Compound	Space group	System	Theory	Remark	Result
ZB gallium arsenide	-	Ti in an interstitial position, charge +2, spin 1, about C3v symmetry, nucleus: Ga with 4 As at 2.44 to 2.49 Å, 4.7 Å from the atom with the most spin, mean of 6 alike	r2SCAN on HSE06 geometries	-	site spin magnetisation (Voronoi-cell integration) 0.005 electrons
the reaction Si2H6* + Cl* → SiH3SiH2* + HCl* on Si-terminated CoSi2(111) precovered with 9.0 Cl per nm²	-	1.12 nm² cell	optB88-vdW//rev-vdW-DF2	the same calculation in rev-vdW-DF2 missed its lab check on clean surfaces' barriers; the surface itself rearranges; the layer rearranges into a higher form than its reference, and a lower one may exist; an adsorbed state may be short-lived; the barrier may be too high, as the path starts above the reactants' lowest state; may include a further rebuilding of the surface	activation energy of the reverse reaction from the separately adsorbed products 1.46 eV
2H-WS2	P63/mmc	C on S's site next to C on S's site, 2H polytype, at the measured lattice, charge 0, D3h symmetry, local vibrational mode: the highest of 5, shared by the defect's C and C, 2-fold degenerate	DFT-r2SCAN	-	Δω_harm (¹²C→¹³C at both defect C atoms) -26.9 1/cm
bare Ir(111)	-	O atom (bonded to 3 Ir of the surface) of the adsorbed product of the step MoO2Cl2 → MoOCl2* + O*, coverage 0.98 per nm²	RPBE ΔSCF on r2SCAN+rVV10 geometries	its lab check passed, but had no case like this; the product may have lower forms	O 1s core-level binding energy relative to E_F (calibrated against one experimental peak) 530.25 eV
bare β-Si3N4(0001)	-	Cl atom (bonded to Si of the surface; one of 2 alike) of reacted Cl2 (split into 2 × Cl (on Si)), coverage 0.67 per nm²	HSE06 ΔSCF on r2SCAN+rVV10 geometries	not checked against measurements; the surface is metastable, as it has a lower form; other products may be lower	Cl 2p3/2 binding energy shift relative to Cl bonded to Cl in gas-phase Cl2 -3.15 eV
Ge(110) surface with each topmost Ge atom bonded to one H atom	-	etch step (*Ge)(*GeH)2GeCl + H2O(g) → (*Ge)(*GeH)GeCl(OH) + *GeH2 (H2O breaking the Ge-Ge chain bond), 1.36 nm² cell	r2SCAN+rVV10	-	ZPE correction to the activation energy from the adsorbed state -0.11 eV; vibrational zero-point correction to the saddle-point energy relative to the infinitely separated reactants -0.07 eV; zero-point contribution to the adsorption energy of the reactant 0.04 eV; zero-point vibrational energy (ZPVE) contribution to the reaction energy from isolated reactants to product 0.01 eV
a-SiO2 surface at a coverage of 4.1 OH/nm²	-	band of the Si-O stretch of OH bonded to Si (mixed with the bend of OH bonded to Si; Si-O stretch of O bonded to Hf and Si; the higher in wavenumber of 2 such; 2 modes per cell) at the reacting site before the step O-H* + (O)2Hf(C5H5)(NMe2)* → (O)3Hf(C5H5)* + HNMe2 (earlier: HfCp(NMe2)3 binds at O-H and loses NMe2 as HNMe2, then the grafted group loses NMe2 as HNMe2 to another O-H), 1.5 nm² cell	DFT-PBEsol	not checked against measurements; one small patch, and a learned potential made the glass	out-of-plane IR intensity per cell 13 km/mol
fluorinated Y2O3(111) surface of the bixbyite phase at a F coverage of 3.1 nm⁻²	-	reaction Y(PMe3)* + 3 F* → Y vacancy + YF3(PMe3)(g) at a top Y atom (originally bonded to 3 O and 3 F), 1.94 nm² cell	RPBE//r2SCAN+rVV10	not checked against measurements; a state may be metastable	E_des of the etch product 5.07 eV
titanium disilicide	Fddd, #70	S in an interstitial position, S takes a site of Si and pushes that atom out, under 1 bar each of H2S and H2, if no compound forms	RPBE on rescaled r2SCAN geometries	not checked against measurements; the lowest interstitial has a host atom off its site, which may take a high barrier to reach	log₁₀ solubility of S (S/host atomic ratio) at 800 °C -14.9
complexation of [Sn(H2O)5]²⁺ by C10H12N2O8⁴⁻ in aqueous solution, forming [Sn(C10H12N2O8)]²⁻ and releasing 5 H2O	-	ligand, in any protonation state: ethylenediaminetetraacetate	ωB97M-V/SMD//B3LYP-D4 with no outer waters	this method missed its lab check; the method's mean absolute error on like measurements is 9.3 log units	log K for binding at 25 °C 46.3; ΔG° of reaction at 25 °C -264.1 kJ mol⁻¹
additional lanthanum atom in the amorphous Ta40W35Si25 matrix	-	relaxed from the largest voids, mean over sites	DFT-r2SCAN	this method missed its lab check; a learned potential made the glass; the glass settled further at some sites; single hops understate the barrier to diffusion	migration barrier of the lowest-energy single hop, relative to its starting site 3.09 eV; saddle-point solution energy of the lowest-barrier hop vs. bulk La 6.43 eV
ordered Hf0.5Zr0.5O2	Pc, #7	W substituting for Hf adjacent to Si substituting for Hf, polar orthorhombic phase, Hf and Zr in alternate (001) planes, charge +1, spin 1/2, about C1 symmetry, nucleus: Zr with 7 O at 2.05 to 2.26 Å, 3.38 Å from the atom with the most spin	DD-PBE0 on HSE06 geometries	hardly checked against measurements for such a metal; the isotropic part is numerically unsure by about 3 MHz; the isotropic part lacks core polarization	a_iso(⁹¹Zr) -19.3 MHz